At the LDA level, ordered In0.5Al0.5N (R-3m, no. 166) shows a volume of 10.2 Å³ per atom. At the PET-MAD-S 1.6 (machine-learned potential) level, zirconium tantalum niobium nitride (ZrTa2Nb3N6) (Cm, no. 8) (-1.5% [001] uniaxial strain) shows a volume of 10.8 Å³ per atom. According to GGA-PBEsol, silver thallium selenide (Ag2TlSe2) (I4/mmm, no. 139) has a volume of 23.0 Å³ per atom. According to GGA-PBEsol, sodium copper lanthanum chloride (Na2CuLaCl6) (Fm-3m, no. 225) (under an applied pressure of 2 GPa) has a volume of 26.1 Å³ per atom.